Calculated properties

TlOs2O4(PO4) (C2) by r2SCAN → ferromagnetic stabilization energy relative to the lowest competing magnetic order -132.9 meV per magnetic atom
LiV2F6 (P4_2/mnm) by r2SCAN → ferromagnetic stabilization energy relative to the lowest competing magnetic order 14 meV per magnetic atom
Mn2C (Pnnm) by r2SCAN → ferromagnetic stabilization energy relative to the lowest competing magnetic order 75 meV per magnetic atom
K2RuSbO6 (R-3) by r2SCAN → ferromagnetic stabilization energy relative to the lowest competing magnetic order -259 meV per magnetic atom
LiMgTiOsO6 (R3) by r2SCAN → ferromagnetic stabilization energy relative to the lowest competing magnetic order -67 meV per magnetic atom
MnO2 (Pbcn) by r2SCAN → ferromagnetic stabilization energy relative to the lowest competing magnetic order -47 meV per magnetic atom
Mo2TcO8 (C2/m) by r2SCAN+rVV10 → ferromagnetic stabilization energy relative to the lowest competing magnetic order -94 meV per magnetic atom
Mn5Ge3N8 (P-4) by r2SCAN → ferromagnetic stabilization energy relative to the lowest competing magnetic order -260 meV per magnetic atom
Fe2O3 (C2/m) by r2SCAN+U → ferromagnetic stabilization energy relative to the lowest competing magnetic order -255 meV per magnetic atom
CsMnO2 (I-42d) by r2SCAN → ferromagnetic stabilization energy relative to the lowest competing magnetic order 44 meV per magnetic atom
FeO (C2/c) by r2SCAN+U → ferromagnetic stabilization energy relative to the lowest competing magnetic order -52 meV per magnetic atom
LiNbO3-type LiOsO3 (R3c) by r2SCAN → ferromagnetic stabilization energy relative to the lowest competing magnetic order -228.8 meV per magnetic atom